First-principles data

r²SCAN run on TaW4Mo4(100) surface (space group I4/mmm), d_slab = 14.2 Å finished: average nearest-neighbour interatomic distance = 2.676 Å, geometric slab thickness excluding atomic radii = 12.55 Å, shortest nearest-neighbor distance = 2.536 Å